Calculated properties

CoIn3 (space group P42/mnm, #136) (absolute temperature 600 K) was studied in DFT (r2SCAN) (remark: metallic, and in good metals electrons carry most of the heat; by r2SCAN, their part is 17 W/(m K) at 300 K; the lattice part leaves out scattering by electrons, so may be too high), where its a-axis lattice thermal conductivity equals 0.98 W/(m K), its lattice thermal conductivity along the b axis equals 0.98 W/(m K) and its κ_ph ∥ c equals 0.85 W/(m K).

Within DFT (r2SCAN), calcium thiosilicate (space group Pnma, #62) (absolute temperature 600 K) is found to have an a-axis lattice thermal conductivity of 1.4 W/(m K), a lattice thermal conductivity along the b axis of 1.9 W/(m K) and a κ_ph ∥ c of 2.7 W/(m K).